Computed values

crystal, system, theory, remark, result
β-Si3N4, "C dopant on a Si site paired with a C dopant on a Si site, charge -2, atom: N with 2 Si at 1.62 Å, 2.7 Å from the defect", r²SCAN ΔSCF, such values missed their lab check, "N 1s XPS chemical shift vs. the equivalent site in the defect-free crystal -3.40 eV; N 1s core-level shift with respect to the site-averaged pristine bulk value -3.29 eV; N 1s BE shift due to initial-state effects, relative to the same lattice site in the pristine bulk -3.25 eV; final-state contribution to the N 1s core-level shift relative to the same site in the perfect crystal -0.15 eV"
"hydroxylated monoclinic HfO2(-111) surface (2.3 terminal OH/nm², 2.3 bridging OH/nm²)", "N atom (in C6H18N3Zr; bonded to 2 C and Zr, and to Hf of the surface; one of 2 alike) of reacted Zr(NMe2)4 (split into C6H18N3Zr (on Hf and O) and C2H7N (with H from the slab, with no bond to the surface)), coverage 0.76 × 10¹⁴ cm⁻²", PBEsol ΔSCF on r²SCAN+rVV10 geometries, not checked against measurements; other products may be lower, N 1s binding energy shift with respect to N bound to 2 C and one Zr in gas-phase TDMAZr 0.15 eV